Computed values

| Crystal | Symmetry | Case | Method | Remark | Result |
|---|---|---|---|---|---|
| WSn<sub>3</sub>S<sub>2</sub>Se<sub>6</sub> | P3m1, no. 156 | - | N12 | doubtful: it includes the strain energy of another functional's geometry | formation enthalpy -0.3 eV per atom |
| FeRh<sub>2</sub>Al | P4/mmm, no. 123 | lattice fixed to that of FeRh<sub>2</sub>In | DFT-PBEsol | - | DOS within ~0.2 eV of E<sub>F</sub> 0.812 states/eV per atom; average Fermi velocity 2.418 10⁵ m/s; degree of spin polarisation around E<sub>F</sub> -73.99 %; maximum atom-resolved spin moment 3.244 Bohr magnetons; E<sub>MCA</sub> (positive: easy axis, negative: easy plane) -0.032 meV/atom; magnetocrystalline anisotropy energy density (positive for an easy axis) -0.350 MJ/m³ |
| LaRuPb | P4/nmm, no. 129 | - | PET-MAD-S 1.6 (machine-learned potential) | - | compression modulus 63 GPa |
| RbGaBr<sub>6</sub> | P1, no. 1 | - | HSEsol | doubtful | directionally averaged hole effective mass (harmonic mean) 2.609 m_0 |